DFT results

Formula, System, Functional, Remark, 0 K thermochemical threshold energy [eV]
gas-phase ion-pair formation e⁻ + SiMeI → SiMe⁺ + I⁻ + e⁻, -, ωB97M-V//ωB97X-D3(BJ), not checked against measurements, 6.93
gas-phase dissociative ionization e⁻ + GaMe3(OMe2) → GaMe2(OMe2) + CH3⁺ + 2 e⁻, -, B2GP-PLYP-D3(BJ)//ωB97X-D3(BJ), not checked against measurements, 13.07
ion-pair production in the gas phase (e + CF3OCH3 → CF3OCH2⁺ + H⁻ + e), parent molecule: methyl trifluoromethyl ether, r2SCAN-D4//ωB97X-D3(BJ), not checked against measurements, 11.62
gas-phase ion-pair formation e⁻ + Sb(OMe)3 → Sb(OMe)2⁺ + OCH3⁻ + e⁻, -, ωB97M-V//ωB97X-D3(BJ), not checked against measurements, 8.74
dissociative attachment process e + SbClBr2 → Cl + SbBr2⁻ in the gas phase, -, ωB97M-V//ωB97X-D3(BJ), not checked against measurements; a ground state's spin is unsure, 1.31
Mo⁺ + I⁻ ion-pair channel in gas-phase electron–MoI collisions, -, r2SCAN-D4//ωB97X-D3(BJ), not checked against measurements, 7.02
gas-phase dissociative electron attachment e⁻ + Mo(NtBu)2(NH2)2 → Mo(NtBu)2(NH2)⁻ + NH2, -, PBE0-D3(BJ)//ωB97X-D3(BJ), not checked against measurements, 2.58
gas-phase dissociative electron attachment e⁻ + V(OiPr)2 → V(OiPr)⁻ + OiPr, -, PBE0-D3(BJ)//ωB97X-D3(BJ), not checked against measurements, 4.12
the gas-phase dissociative ionization e⁻ + LuMe → Lu⁺ + CH3 + 2 e⁻, -, CCSD(T)//ωB97X-D3(BJ), not checked against measurements, 8.36
gas-phase dissociative electron attachment e⁻ + AcOtBu → CH3C(O)OC(CH3)2 + CH3⁻, parent molecule: tert-butyl acetate, PBE0-D3(BJ)//ωB97X-D3(BJ), not checked against measurements, 3.61
gas-phase dissociative ionization e⁻ + NHEt → CH2=NH⁺ + CH3 + 2 e⁻, parent molecule: ethylaminyl radical, r2SCAN-D4//ωB97X-D3(BJ), not checked against measurements, 10.55
the gas-phase dissociative ionization e⁻ + FeBr2(CO) → FeBr2 + CO⁺ + 2 e⁻, -, B2GP-PLYP-D3(BJ)//ωB97X-D3(BJ), not checked against measurements, 14.55
gas-phase reaction e + BCl(OH2) → B(OH2) + Cl⁺ + 2e, -, ωB97M-V//ωB97X-D3(BJ), not checked against measurements, 18.20
the gas-phase dissociative electron attachment e⁻ + IrH2F2 → IrH2F + F⁻, -, ωB97M-V//ωB97X-D3(BJ), not checked against measurements, 0.80
gas-phase electron-impact dissociative ionization SbO2(OH) + e⁻ → OH⁺ + SbO2 + 2e⁻, -, CCSD(T)//ωB97X-D3(BJ), not checked against measurements, 15.96
the gas-phase dissociative ionization e⁻ + RuO3F → RuO3 + F⁺ + 2 e⁻, -, B2GP-PLYP-D3(BJ)//ωB97X-D3(BJ), not checked against measurements, 19.77
the gas-phase dissociative electron attachment e⁻ + InH(NEt2) → InH⁻ + NEt2, -, r2SCAN-D4//ωB97X-D3(BJ), not checked against measurements, 0.63
gas-phase dissociative electron attachment e⁻ + PH2(NMe2) → PH2 + NMe2⁻, -, PBE0-D3(BJ)//ωB97X-D3(BJ), not checked against measurements, 2.27
reaction YH2(NH2)(g) + e⁻ → YH2⁻(g) + NH2(g), -, CCSD(T)//ωB97X-D3(BJ), not checked against measurements; spin-contaminated, 3.37
ion-pair production in the gas phase (e + BH(OH2) → B(OH2)⁺ + H⁻ + e), -, B2GP-PLYP-D3(BJ)//ωB97X-D3(BJ), not checked against measurements; a structure keeps a stray imaginary mode; the neutral has a lower form, 9.29
the gas-phase dissociative electron attachment e⁻ + Re(O)H → ReO + H⁻, -, ωB97M-V//ωB97X-D3(BJ), not checked against measurements; a ground state's spin is unsure; lacks the spin-orbit correction, 2.33
gas-phase reaction e + MoH2Cl3 → MoH2Cl2⁺ + Cl + 2e with rearrangement of the fragment ion, -, ωB97M-V//ωB97X-D3(BJ), not checked against measurements; a ground state's spin is unsure, 11.94
dissociative electron attachment to gas-phase Sc(OH) giving OH⁻ and Sc, -, B2GP-PLYP-D3(BJ)//ωB97X-D3(BJ), not checked against measurements, 3.16
gas-phase dissociative electron attachment e⁻ + GeCl2(OEt) → GeCl2⁻ + OEt, -, B2GP-PLYP-D3(BJ)//ωB97X-D3(BJ), not checked against measurements; a structure keeps a stray imaginary mode, 0.34
dissociative attachment process e + WF3(OH) → F + WF2(OH)⁻ in the gas phase, -, B2GP-PLYP-D3(BJ)//ωB97X-D3(BJ), not checked against measurements, 4.45
the gas-phase ion-pair formation e⁻ + CF3Cl → CF2Cl⁺ + F⁻ + e⁻, -, B2GP-PLYP-D3(BJ)//ωB97X-D3(BJ), not checked against measurements, 10.27
the gas-phase dissociative ionization e⁻ + MoCl4Br → MoCl4 + Br⁺ + 2 e⁻, -, ωB97M-V//ωB97X-D3(BJ), not checked against measurements; far from the other functionals, 12.71
"dissociative (e,2e) reaction of gas-phase SiH2(OSiH3) leading to neutral SiH2 and structurally rearranged SiH3O⁺", -, r2SCAN-D4//ωB97X-D3(BJ), not checked against measurements, 11.00
gas-phase dissociative electron attachment e⁻ + ZrCpMe3 → ZrMe3⁻ + Cp, -, B2GP-PLYP-D3(BJ)//ωB97X-D3(BJ), not checked against measurements, 4.10
gas-phase dissociative ionization e⁻ + Ti(iPr)(OMe)3 → Ti(OMe)3 + iPr⁺ + 2 e⁻, -, r2SCAN-D4//ωB97X-D3(BJ), not checked against measurements, 9.52
gas-phase dissociative ionization e⁻ + NEt → H2CN + CH3⁺ + 2 e⁻, parent molecule: ethylnitrene, ωB97M-V//ωB97X-D3(BJ), not checked against measurements, 10.70
F-loss channel giving CHFCHCF2⁻ in DEA to gaseous CF3CH=CHF, "parent molecule: (E)-1,3,3,3-tetrafluoropropene", r2SCAN-D4//ωB97X-D3(BJ), not checked against measurements, 4.10